DFT results

With r2SCAN + spin-orbit coupling, we obtain for holes in As2HgO6 in P-31m a thermopower at 300 K for a doping level of 1e+18 cm⁻³ of 745 μV K⁻¹, a thermopower at 300 K for a doping level of 1e+19 cm⁻³ of 546 μV K⁻¹, a thermopower at 300 K for a doping level of 1e+20 cm⁻³ of 348 μV K⁻¹ and a thermopower at 300 K for a doping level of 1e+21 cm⁻³ of 154 μV K⁻¹.

Calculations on electrons in TaNiB2 in Pnma with HSE06 + spin-orbit coupling yield a thermopower at 300 K for a doping level of 1e+18 cm⁻³ of 3 μV K⁻¹, a thermopower at 300 K for a doping level of 1e+19 cm⁻³ of 3 μV K⁻¹, a thermopower at 300 K for a doping level of 1e+20 cm⁻³ of 3 μV K⁻¹ and a thermopower at 300 K for a doping level of 1e+21 cm⁻³ of 3 μV K⁻¹.

With HSE06 + spin-orbit coupling, we obtain for n-type conduction in As4Ba3P2Sr3 in P-62m a thermopower at 300 K for a doping level of 1e+18 cm⁻³ of -405 μV K⁻¹, a thermopower at 300 K for a doping level of 1e+19 cm⁻³ of -216 μV K⁻¹, a thermopower at 300 K for a doping level of 1e+20 cm⁻³ of -79 μV K⁻¹ and a thermopower at 300 K for a doping level of 1e+21 cm⁻³ of -28 μV K⁻¹.

Calculations on n-type conduction in gamma-palladium(II) chloride with HSE06 + spin-orbit coupling yield a thermopower at 300 K for a doping level of 1e+18 cm⁻³ of -524 μV K⁻¹, a thermopower at 300 K for a doping level of 1e+19 cm⁻³ of -328 μV K⁻¹, a thermopower at 300 K for a doping level of 1e+20 cm⁻³ of -150 μV K⁻¹ and a thermopower at 300 K for a doping level of 1e+21 cm⁻³ of -47 μV K⁻¹.